Simulation summary

Cs2FCl (R-3m), under -1.2% of biaxial strain in the (0001) plane (on the ordered crystal's own axes)
functional: DFT (LDA)
computed largest energy gap near the Fermi level: 4.770 eV
computed E_gap (HOMO-LUMO): 4.770 eV

hexagonal diamond silicon(11-20), 3.8 Å slab, dangling bonds saturated with H
functional: PW91
remark: doubtful: it includes the strain energy of another functional's geometry
surface energy γ relative to the bulk crystal and gas-phase H2: 0.032 J/m2

hafnium indium carbide MAX phase, neutral antisite hafnium on the indium sublattice, 32-atom simulation cell
functional: DFT-PBEsol
DOS within ~0.4 eV of E_F: 0.405 states/eV per atom

K2AgAs (Cmcm), Sn substituting for As, 12.5% Sn
functional: TPSS
total magnetic moment per cell: 1 μ_B
largest atomic spin magnetic moment: 0.337 μ_B

silica (SiO2), slab cut parallel to the (100) plane, thickness ≈ 8 Å, S substituted for the outermost O
functional: DFT-PBE
average nearest-neighbor distance ⟨d_NN⟩: 1.829 Å
thickness between the outermost atoms: 9.236 Å
distance from a substituted site to the nearest host atom in the film: 2.068 Å

Al2NP (Cm), Ge substituting for P, under -2.25% of biaxial strain in the (10-10) plane (on the ordered crystal's own axes), 1 in 8
functional: DFT-PBE
unit-cell parameter a: 6.197 Å
unit-cell parameter b: 3.411 Å
lattice parameter c: 5.664 Å
average distance from the dopant site to its 4 nearest neighbors: 2.351 Å
atomic volume change ΔΩ/Ω_0: 0.871 %

Hf3Ge2(100) (P4/mbm), slab thickness = 10.8 Å
functional: DFT-PBEsol
remark: doubtful: it includes the strain energy of another functional's geometry
surface energy per unit area: 2.37 J/m2

Hf2TiC3(10-10) (P-3m1), slab thickness = 11.1 Å
functional: DFT-PBEsol
surface energy per unit area: 4.15 J/m2

ordered Ge0.75Si0.25O2 (P2), indium-on-germanium substitution (site 1 of 3), 1 out of 6
functional: DFT (r2SCAN)
total magnetic moment per cell: 1 μ_B
largest atomic spin magnetic moment: 0.238 μ_B

CoNiAl2(110) (P4/mmm), slab thickness = 4.0 Å
functional: MEAM (force field)
surface energy per unit area: 1.34 J/m2

SnSi2 (Cm), phosphorus-on-silicon substitution (site 6 of 8), P doping level: 6.25%
functional: DFT-PBE
DOS within ~0.4 eV of E_F: 0.167 states/eV per atom

TiSnS3Se (P3m1), antimony-on-tin substitution, 1 out of 4
functional: r2SCAN0
remark: doubtful
total magnetic moment per cell: 0.500 μ_B
largest atomic spin magnetic moment: 0.106 μ_B

HfGeO4 (P21/m)
functional: DFT-PBEsol
harmonic mean of the directional hole effective masses: 1.934 m0

WTi3O8 (Cmmm), Hf substituting for Ti (site 1 of 2), 1 in 6
functional: DFT-PBE
DOS within ~0.4 eV of E_F: 0.461 states/eV per atom

TiHfCN (P4/mmm), (110) surface, 6.7 Å film
functional: PET-OMat-S (machine-learned potential)
surface energy per unit area: 1.40 J/m2

InGaAlP3 (P3m1), cadmium-on-gallium substitution (site 1 of 2), 1 out of 6
functional: DFT-PBEsol
unit-cell parameter a: 3.947 Å
lattice parameter c: 19.67 Å
average distance from the dopant site to its 4 nearest neighbors: 2.540 Å
atomic volume change ΔΩ/Ω_0: 0.882 %

MoSiC2 (P3m1), arsenic-on-carbon substitution (next to 4 Mo), 1 out of 16
functional: revPBE
remark: doubtful: it includes the strain energy of another functional's geometry
substitution energy: 1.04 eV

TiMo (Cmmm), (010) surface, 7.0 Å film
functional: r2SCAN+SOC
surface energy per unit area: 2.36 J/m2

HfSn3O8 (C222)
functional: HSE06@PBE
computed largest energy gap near the Fermi level: 4.232 eV
computed E_gap (HOMO-LUMO): 4.232 eV

lithium arsenide (Li3As) (Fm-3m), (110)-oriented surface, slab thickness = 19.5 Å
functional: HSE03
computed minimum direct band gap: 1.639 eV

HfScW2Mo2 (Imm2)
functional: AM05
DOS within ~0.4 eV of E_F: 0.785 states/eV per atom

Y4Sb2S3 (P-6m2)
functional: DFT-PBEsol
remark: doubtful: differences from other cells or methods may come from unequal k-meshes, smearings or other settings
elastic stiffness constant C44: 37.01 GPa
Poisson's ratio (Voigt–Reuss–Hill average): 0.304
aggregate compressional wave velocity V_P: 4.644 km s⁻¹
S-wave velocity of the polycrystalline material: 2.465 km s⁻¹
Debye temperature derived from elastic moduli: 275.0 K

GeSi5 (Imm2), neutral vacancy on the germanium sublattice, Si-rich case, periodic cell with 30 atoms
functional: rev-vdW-DF2
remark: doubtful: it includes the strain energy of another functional's geometry
formation energy E_f: 3.34 eV

PdNiSi2 (Pmn21), (010) surface, 5.4 Å film
functional: DFT-PBEsol
surface energy per unit area: 1.94 J/m2